First-principles data

Crystal & Symmetry & System & Functional & Remark & Result \\
\hline
Sr$_{2}$CaNi$_{3}$Si$_{6}$ & C2/m, no. 12 & - & SevenNet-0 (machine-learned potential) & without LO-TO splitting & highest Γ-point phonon frequency 311 cm⁻¹ \\
VPd$_{2}$Al & Fm$\bar{3}$m, no. 225 & - & BLYP & not the ground state; doubtful: it includes the strain energy of another functional's geometry & ΔE$_{f}$ -0.44 eV per atom \\
Ga$_{7}$P$_{3}$As$_{4}$ & R3m, no. 160 & - & GAM & - & conduction-band effective mass 0.09 m₀ \\
Li$_{2}$YBiTe$_{4}$ & P2/m, no. 10 & - & DFT-PBEsol & - & cell volume per atom 28.1 A^3/atom \\
MgMnAl & Pmmm & - & optB86b-vdW & - & N(E) within ~0.4 eV of E$_{F}$ 0.810 states/eV per atom; spin polarization near the Fermi level -51.74 %; largest local magnetic moment (spin contribution) 2.399 μB \\
TaAg$_{2}$In & F$\bar{4}$3m, no. 216 & - & DFT-r2SCAN & - & N(E) within ~0.2 eV of E$_{F}$ 0.626 states/eV per atom; mean Fermi speed 3.353 10⁵ m/s; Drude plasma energy ħω_p averaged over directions 3.759 eV; bulk resistivity × MFP, directional mean 15.78 10⁻¹⁶ Ω m² \\
rock-salt CdS & - & +4.5% uniaxial strain along [001], other dimensions held & vdW-DF-C09 & - & lowest q = 0 optical phonon frequency ν$_{opt}$ (minus sign if imaginary) 50.12 cm⁻¹ \\
Li$_{3}$Ti$_{3}$Ir$_{3}$SnSi$_{2}$ & Imm2, no. 44 & +1.5% biaxial strain in the (100) plane & DFT-HSE06 & - & lowest q = 0 optical phonon frequency ν$_{opt}$ (minus sign if imaginary) 103.0 cm⁻¹ \\
PtIn$_{2}$ & Fm$\bar{3}$m, no. 225 & +3% shear strain between [110] and [001] & DFT-PBEsol & without LO-TO splitting & highest Γ-point phonon frequency 143 cm⁻¹ \\
TiMo$_{3}$ & Fm$\bar{3}$m, no. 225 & - & DFT-PBEsol & - & N(E) within ~0.2 eV of E$_{F}$ 0.778 states/eV per atom; mean Fermi speed 5.731 10⁵ m/s; Drude plasma energy ħω_p averaged over directions 7.523 eV; bulk resistivity × MFP, directional mean 6.555 10⁻¹⁶ Ω m²; energy difference ΔE with respect to the Immm phase 23.76 meV atom⁻¹ \\
Li$_{3}$Ag$_{3}$Sb$_{2}$O$_{8}$ & R3, no. 146 & - & DFT-r2SCAN & - & maximum zone-centre phonon frequency ω$_{max}$ of the modelled cell 725.7 cm⁻¹ \\
MnSi$_{2}$ & P6$_{2}$22, no. 180 & - & DFT-PBEsol & - & N(E) within ~0.2 eV of E$_{F}$ 0.388 states/eV per atom; spin polarization near the Fermi level 76.51 %; G$_{VRH}$ 107.2 GPa; isotropic Young's modulus in the Voigt–Reuss–Hill (VRH) scheme 274.3 GPa; elastic stiffness coefficient c$_{11}$ 387.5 GPa; elastic stiffness coefficient c$_{12}$ 87.79 GPa \\
Y$_{2}$InN & P6$_{3}$/mmc, no. 194 & - & DFT-HSE06 & doubtful: it includes the strain energy of another functional's geometry & ΔE$_{f}$ -1.15 eV per atom \\
ordered Zr$_{0.25}$Ti$_{0.75}$Cu & P4mm, no. 99 & on the lattice of ZrTi3Au4 & DFT-PBEsol & - & N(E) within ~0.2 eV of E$_{F}$ 0.717 states/eV per atom \\
CaInGaTe$_{4}$ & I$\bar{4}$, no. 82 & - & DFT-PBEsol & without LO-TO splitting & highest Γ-point phonon frequency 208 cm⁻¹ \\
Ta2CoNi3 & R-3m & - & EAM (force field) & - & cell volume per atom 12.7 A^3/atom \\